DFT results

amorphous W65Si35 (at.%) was studied in DFT-r2SCAN (remark: a learned potential made the glass; this method failed its lab check), where its total thermal conductivity (600 K) equals 8.94 W/(m K).

Within DFT-r2SCAN, amorphous Ni50W24Ta14B12 (at.%) (remark: a learned potential made the glass; this method failed its lab check) is found to have a total thermal conductivity (600 K) of 10.1 W/(m K).

amorphous Mg70Ag15Cu15 was studied in DFT-r2SCAN (remark: a learned potential made the glass; this method failed its lab check), where its total thermal conductivity (600 K) equals 21.3 W/(m K).

amorphous W50B40Ti10 was studied in DFT-r2SCAN (remark: a learned potential made the glass; this method failed its lab check), where its total thermal conductivity (100 K) equals 1.74 W/(m K), its total thermal conductivity (150 K) equals 2.48 W/(m K), its total thermal conductivity (200 K) equals 3.19 W/(m K), its total thermal conductivity (250 K) equals 3.88 W/(m K), its total thermal conductivity (400 K) equals 5.93 W/(m K) and its total thermal conductivity (500 K) equals 7.32 W/(m K).

amorphous Zr53Cu20Ni16Ta11 (at.%) was studied in DFT-r2SCAN (remark: a learned potential made the glass; this method failed its lab check), where its total thermal conductivity (100 K) equals 2.02 W/(m K), its total thermal conductivity (150 K) equals 2.86 W/(m K), its total thermal conductivity (200 K) equals 3.66 W/(m K), its total thermal conductivity (250 K) equals 4.45 W/(m K), its total thermal conductivity (400 K) equals 6.80 W/(m K) and its total thermal conductivity (500 K) equals 8.37 W/(m K).

Within DFT-r2SCAN, amorphous Mo79W21 (at.%) (remark: a learned potential made the glass; some cells are partly ordered; this method failed its lab check) is found to have a total thermal conductivity (100 K) of 2.96 W/(m K), a total thermal conductivity (150 K) of 4.25 W/(m K), a total thermal conductivity (200 K) of 5.50 W/(m K), a total thermal conductivity (250 K) of 6.72 W/(m K), a total thermal conductivity (400 K) of 10.4 W/(m K) and a total thermal conductivity (500 K) of 12.8 W/(m K).

Within DFT-r2SCAN, amorphous W76Zn24 (at.%) (remark: a learned potential made the glass; some cells are partly ordered; this method failed its lab check) is found to have a total thermal conductivity (600 K) of 9.38 W/(m K).

Within DFT-r2SCAN, amorphous Ti70Zr22Cu8 (remark: a learned potential made the glass; this method failed its lab check) is found to have a total thermal conductivity (600 K) of 8.96 W/(m K).

Within DFT-r2SCAN, amorphous Ni57Zn43 (at.%) (remark: a learned potential made the glass; some cells are partly ordered; this method failed its lab check) is found to have a total thermal conductivity (100 K) of 3.87 W/(m K), a total thermal conductivity (150 K) of 5.59 W/(m K), a total thermal conductivity (200 K) of 7.20 W/(m K), a total thermal conductivity (250 K) of 8.74 W/(m K), a total thermal conductivity (400 K) of 13.2 W/(m K) and a total thermal conductivity (500 K) of 16.0 W/(m K).

Within DFT-r2SCAN, amorphous W77Cu23 (at.%) (remark: a learned potential made the glass; some cells are partly ordered; this method failed its lab check) is found to have a total thermal conductivity (100 K) of 2.10 W/(m K), a total thermal conductivity (150 K) of 2.99 W/(m K), a total thermal conductivity (200 K) of 3.84 W/(m K), a total thermal conductivity (250 K) of 4.69 W/(m K), a total thermal conductivity (400 K) of 7.22 W/(m K) and a total thermal conductivity (500 K) of 8.93 W/(m K).

amorphous Zr62B38 (at.%) was studied in DFT-r2SCAN (remark: a learned potential made the glass; this method failed its lab check), where its total thermal conductivity (600 K) equals 7.92 W/(m K).

Within DFT-r2SCAN, amorphous W56Mo5N39 (at.%) (remark: a learned potential made the glass; this method failed its lab check) is found to have a total thermal conductivity (600 K) of 6.67 W/(m K).

amorphous Ca70Mg20La10 was studied in DFT-r2SCAN (remark: a learned potential made the glass; this method failed its lab check), where its total thermal conductivity (600 K) equals 13.6 W/(m K).

Within DFT-r2SCAN, amorphous Ta80Si20 (remark: a learned potential made the glass; this method failed its lab check) is found to have a total thermal conductivity (600 K) of 8.92 W/(m K).

Within DFT-r2SCAN, amorphous Ta80Ni20 (remark: a learned potential made the glass; some cells are partly ordered; this method failed its lab check) is found to have a total thermal conductivity (100 K) of 2.06 W/(m K), a total thermal conductivity (150 K) of 2.91 W/(m K), a total thermal conductivity (200 K) of 3.73 W/(m K), a total thermal conductivity (250 K) of 4.55 W/(m K), a total thermal conductivity (400 K) of 7.03 W/(m K) and a total thermal conductivity (500 K) of 8.71 W/(m K).

Within DFT-r2SCAN, amorphous Mo64Nb36 (at.%) (remark: a learned potential made the glass; this method failed its lab check) is found to have a total thermal conductivity (100 K) of 2.99 W/(m K), a total thermal conductivity (150 K) of 4.28 W/(m K), a total thermal conductivity (200 K) of 5.51 W/(m K), a total thermal conductivity (250 K) of 6.73 W/(m K), a total thermal conductivity (400 K) of 10.4 W/(m K) and a total thermal conductivity (500 K) of 12.8 W/(m K).

Within DFT-r2SCAN, amorphous Ta78Ni22 (at.%) (remark: a learned potential made the glass; some cells are partly ordered; this method failed its lab check) is found to have a total thermal conductivity (100 K) of 2.06 W/(m K), a total thermal conductivity (150 K) of 2.91 W/(m K), a total thermal conductivity (200 K) of 3.74 W/(m K), a total thermal conductivity (250 K) of 4.55 W/(m K), a total thermal conductivity (400 K) of 7.00 W/(m K) and a total thermal conductivity (500 K) of 8.66 W/(m K).

amorphous W63Ir37 was studied in DFT-r2SCAN (remark: a learned potential made the glass; some cells are partly ordered; this method failed its lab check), where its total thermal conductivity (100 K) equals 2.13 W/(m K), its total thermal conductivity (150 K) equals 3.01 W/(m K), its total thermal conductivity (200 K) equals 3.84 W/(m K), its total thermal conductivity (250 K) equals 4.66 W/(m K), its total thermal conductivity (400 K) equals 7.13 W/(m K) and its total thermal conductivity (500 K) equals 8.80 W/(m K).

Within DFT-r2SCAN, amorphous Ni69Mg12Si19 (at.%) (remark: a learned potential made the glass; this method failed its lab check) is found to have a total thermal conductivity (600 K) of 14.8 W/(m K).

amorphous Ni54Ti27Mo19 (at.%) was studied in DFT-r2SCAN (remark: a learned potential made the glass; this method failed its lab check), where its total thermal conductivity (600 K) equals 10.3 W/(m K).

Within DFT-r2SCAN, amorphous Ir39Ti33Zr28 (at.%) (remark: a learned potential made the glass; this method failed its lab check) is found to have a total thermal conductivity (600 K) of 8.27 W/(m K).

Within DFT-r2SCAN, amorphous W70B18Nb12 (remark: a learned potential made the glass; this method failed its lab check) is found to have a total thermal conductivity (100 K) of 2.02 W/(m K), a total thermal conductivity (150 K) of 2.85 W/(m K), a total thermal conductivity (200 K) of 3.65 W/(m K), a total thermal conductivity (250 K) of 4.43 W/(m K), a total thermal conductivity (400 K) of 6.78 W/(m K) and a total thermal conductivity (500 K) of 8.41 W/(m K).

amorphous Ni60Hf31Ta9 (at.%) was studied in DFT-r2SCAN (remark: a learned potential made the glass; some cells are partly ordered; this method failed its lab check), where its total thermal conductivity (100 K) equals 1.80 W/(m K), its total thermal conductivity (150 K) equals 2.54 W/(m K), its total thermal conductivity (200 K) equals 3.26 W/(m K), its total thermal conductivity (250 K) equals 3.98 W/(m K), its total thermal conductivity (400 K) equals 6.12 W/(m K) and its total thermal conductivity (500 K) equals 7.55 W/(m K).

Within DFT-r2SCAN, amorphous W65Al6Si29 (at.%) (remark: a learned potential made the glass; some cells are partly ordered; this method failed its lab check) is found to have a total thermal conductivity (100 K) of 1.71 W/(m K), a total thermal conductivity (150 K) of 2.41 W/(m K), a total thermal conductivity (200 K) of 3.08 W/(m K), a total thermal conductivity (250 K) of 3.76 W/(m K), a total thermal conductivity (400 K) of 5.81 W/(m K) and a total thermal conductivity (500 K) of 7.22 W/(m K).